Simulation summary

We ran r²SCAN on an O atom (bonded to 1 In and 2 Ga; 3.69 Å from the defect) at interstitial H (charge -1; as a hydroxyl; nearest metals Ga at 2.5 Å, Ga at 2.5 Å, Zn at 2.6 Å, Zn at 3.0 Å and In at 3.3 Å) in amorphous InGaZnO4 (a-InGaZnO4) (remark: not checked against measurements; a learned potential made the glass; it may ionize in a larger cell; metals trap two of the electrons, and in HSE06 such forms are almost never as stable as charge +1; includes a lasting rearrangement of the glass; without the cell's charged background, about 0.2 eV higher per unit of positive charge; with the core hole its sign may differ) and found that its O 1s binding energy shift without final-state effects, relative to the O average in the defect-free film is -0.35 eV and its initial-state ΔBE(O 1s) vs. the same atom without the defect is -0.03 eV.